Al(N(CH3)2)I2 adsorbed on Al-terminated D023-ZrAl3(110) by rev-vdW-DF2 (remark: some starts fell apart, so it may be short-lived) → zero-point energy change on adsorption 0.02 eV, net Bader charge on the adsorbate -1.13 e, work function change on adsorption (one adsorbate per 1.47 nm²) -0.08 eV, highest harmonic wavenumber of the adsorbate 3026 cm-1
AlH2Cp adsorbed on Al/Cu-terminated θ-CuAl2(101) by rev-vdW-DF2 → zero-point energy change on adsorption 0.02 eV, net Bader charge on the adsorbate -0.27 e, work function change on adsorption (one adsorbate per 1.41 nm²) -0.32 eV, highest harmonic wavenumber of the adsorbate 3133 cm-1
adsorbed AlH2(CH3) on Al/Ru-terminated RuAl(110) by rev-vdW-DF2 (remark: a bond is so stretched that an adsorbate may be little more than its pieces) → zero-point energy change on adsorption 0.03 eV, net Bader charge on the adsorbate 0.61 e, work function change on adsorption (one adsorbate per 1.01 nm²) -0.16 eV, highest harmonic wavenumber of the adsorbate 3021 cm-1
cyclo[CH2CH2CH2CH2CHCH] on Mo/Si-terminated (110)-oriented tetragonal MoSi2 by rev-vdW-DF2 → zero-point energy change on adsorption -0.02 eV, net Bader charge on the adsorbate -1.30 e, work function change on adsorption (one adsorbate per 1.25 nm²) -0.49 eV, highest harmonic wavenumber of the adsorbate 2968 cm-1